{"compound": "Pd2SeS3", "space_group": "P-3m1", "method": "LDA", "remark": "doubtful: it includes the strain energy of another functional's geometry", "PdSe2–PdS2 mixing energy (P-3m1 endmembers as reference) [meV per atom]": -0.821}